Calculated properties

compound	symmetry	theory	incompressibility [GPa]
MnF4	P2_1/c	r2SCAN+U+rVV10	28